pristine TiN(100), reaction Ru(EtCp)2 → C14H17Ru* + H* (by C-H scission, on the surface's metal atoms; Ru(EtCp)2 = bis(ethylcyclopentadienyl)ruthenium) at a full inhibitor layer of (dimethylamino)dimethyl(octyl)silane (bound by SiMe2(nOct)(NMe2) → SiC12H28N* + ½ H2; 1.1 per nm²), 1.78 nm² of surface per supercell | r²SCAN+rVV10 (remark: not checked against measurements; its electronic state is in doubt) | activation barrier from the adsorbed state: 1.80 eV